compound & space group & system & measured & theory & remark & ionization energy [eV] \\
\hline
ordered K0.5Na0.5H (1 1 0) & P4/mmm & thickness t = 7.7 Å & - & DFT (LDA) & - & 3.88 \\
SnGe3 & P3m1 & (11-20) surface, 6.2 Å film, hydrogen-capped & - & DFT-PBEsol & - & 4.96 \\
Ta2O5 (1 1 0) & Cmmm & thickness t = 11.1 Å & - & DFT-PBE & - & 6.51 \\
zinc-blende CdSe & F-43m & (110) surface, 11.0 Å film & CdSe (wurtzite, P63mc): ionisation energy 6.62 eV ((110) face, photothreshold) & DFT-r2SCAN & - & 5.95 \\
ordered Sn0.5Si0.5O2 (0 1 0) & Cmmm & thickness t = 12.9 Å & - & DFT-PBE & - & 7.09 \\
Te2GeO6 (0 1 0) & P21/c & thickness t = 13.7 Å & - & HSE06@PBE & - & 7.85 \\
BN & P-6m2 & sheet, 3 layers & - & rev-vdW-DF2 & - & 5.95 \\
KO4Cl & Pnma & (001) surface, 10.9 Å film & - & PBE+D3(BJ) & - & 7.45 \\
ordered AlP0.25As0.5Sb0.25 & - & slab cut parallel to the (11-20) plane, approximately 8 Å thick, indexed in the unit cell of the ordered structure & - & PBE+D4 & - & 5.26 \\
ordered InSe0.5S0.5 & P3m1 & free-standing 2D crystal, layer count 3 & - & PBEsol+D3(BJ) & doubtful & 5.94 \\
ordered Sn0.5Ge0.5O2 & - & free-standing 2D crystal & - & DFT-r2SCAN & - & 8.83 \\
Sn2SiGe3 (11-20) & P3m1 & 8.4 Å layer with hydrogen surface passivation & - & DFT-PBEsol & - & 4.52 \\
ordered Cd0.5Zn0.5Cl2 & C2/m & free-standing 2D crystal, layer count 3 & - & DFT (LDA) & - & 8.08 \\
cubic CdS (1 1 0) & F-43m & thickness t = 12.6 Å & CdS (phase not stated): ionisation energy 6.7 eV (single crystal, (110) face, 1x1 surface) & vdW-DF-cx & - & 6.05 \\
GaAlO3 & R-3 & (0001) surface, 17.7 Å film & - & HSE06@PBE & - & 7.93 \\
Cd2PI (11-20) & P3m1 & thickness t = 10.9 Å & - & HSE06@PBE & - & 5.44 \\
ZnCl2 (1 0 0) & Pna21 & thickness t = 9.6 Å & - & DFT-PBEsol & - & 7.12 \\
MgZnO2 & R3m & (11-20) surface, 9.7 Å film & - & HSE06@PBE & - & 7.01 \\
wurtzite AlSb (10-10) & P63mc & thickness t = 11.3 Å & AlSb (phase not stated): ionisation energy 5.22 eV (photothreshold) & DFT (LDA) & - & 5.05 \\
ordered Ge0.5Si0.5O2 (1 0 0) & Pmn21 & thickness t = 4.2 Å & - & DFT-PBEsol & - & 7.26 \\
Ga3AsSb2 & I-4m2 & (100) surface, 4.2 Å film & - & r²SCAN+D4 & - & 5.01 \\
α-Ga2O3 (0001) & - & thickness t = 9.1 Å & - & revPBE & - & 6.70 \\
diamond cubic Si & Fd-3m & (111) surface, 12.6 Å film, hydrogen-capped & - & DFT-PBE & - & 4.79 \\
GaAl3PAs3 & Cm & (010) surface, 8.0 Å film & - & DFT-r2SCAN & - & 5.65 \\